Calculated properties

orthorhombic Zn2PtO4 (space group Cmmm, #65) by r2SCAN+D3(BJ) => εs 13.3
tetragonal K4IClBr2 (space group I-4, #82) by DFT (PBEsol) => εs 3.6
tetragonal Li2LaAlO4 (space group I-42m, #121), +2.4% biaxial strain in the (110) plane, other dimensions held by DFT (PBEsol) => εs 17.1
rhombohedral ZnSiN2 (space group R3m, #160) by DFT (PBEsol) (remark: doubtful) => εs 10.9